DFT results

| compound | space group | system | theory | result |
|---|---|---|---|---|
| TaTe2 (tantalum ditelluride) | #160 | external pressure of 6 GPa | r²SCAN+D3(BJ) | DOS near EF (about ±0.2 eV) 0.779 states/eV per atom; average vF 3.033 10⁵ m/s; Hill-averaged shear modulus GH 43.00 GPa; Hill-averaged Young's modulus 108.3 GPa; C11 154.5 GPa; C12 52.52 GPa |
| Rb2TiF5 (rubidium titanium fluoride) | #123 | - | DFT (r2SCAN) | DOS near EF (about ±0.2 eV) 0.281 states/eV per atom; DOS spin polarization near EF 100 %; largest atomic spin magnetic moment 0.903 μ_B |
| Hf4Cu3 intermetallic | #139 | - | DFT (r2SCAN) | DOS near EF (about ±0.2 eV) 0.559 states/eV per atom |
| BiTeSe3 | P21/m | - | hybrid DFT (HSE06) | DOS near EF (about ±0.2 eV) 0.261 states/eV per atom |
| Ti2Ir2Co2MgGa | P-4m2 | - | r²SCAN+SOC | DOS near EF (about ±0.2 eV) 0.329 states/eV per atom; largest atomic spin magnetic moment 1.136 μ_B; maximum on-site orbital magnetic moment (absolute value) 0.022 μ_B |
| W2GeSn3 | #8 | sheared by +6.75% between the [010] and [001] axes | DFT-PBEsol | DOS near EF (about ±0.2 eV) 0.308 states/eV per atom; strain energy 35.88 meV atom⁻¹; shear stress 9.409 GPa |
| Zr2WAl intermetallic | #123 | - | DFT-PBEsol | DOS near EF (about ±0.2 eV) 0.573 states/eV per atom; average vF 4.365 10⁵ m/s; Hill-averaged shear modulus GH 60.37 GPa; Hill-averaged Young's modulus 157.9 GPa; C11 214.8 GPa; C12 111.1 GPa |
| CrWN2 (chromium tungsten nitride) | #25 | +0.8% equibiaxial strain in (001) | DFT-PBEsol | DOS near EF (about ±0.2 eV) 0.624 states/eV per atom; average vF 3.416 10⁵ m/s; strain energy 2.944 meV atom⁻¹; mean biaxial stress (tension positive) 6.856 GPa |
| NiCuAl2 intermetallic | #67 | lattice fixed to that of IrCuAl2 | hybrid DFT (HSE06) | DOS near EF (about ±0.2 eV) 0.285 states/eV per atom |
| W2Ir3Co3 intermetallic | #187 | - | DFT (r2SCAN) | DOS near EF (about ±0.2 eV) 0.465 states/eV per atom; DOS spin polarization near EF 9.24 %; largest atomic spin magnetic moment 1.340 μ_B |
| CsCl-type CoSi | Pm-3m | +1% uniaxial strain along [111], other dimensions held | OFR2 | DOS near EF (about ±0.2 eV) 0.778 states/eV per atom; average vF 2.338 10⁵ m/s; DOS spin polarization near EF -67.12 %; largest atomic spin magnetic moment 0.718 μ_B; strain energy 0.744 meV atom⁻¹; applied uniaxial stress (σ > 0 for tension) 3.212 GPa |
| Sc2Y2GaAs5 | R-3m | - | hybrid DFT (HSE06) | DOS near EF (about ±0.2 eV) 0.116 states/eV per atom |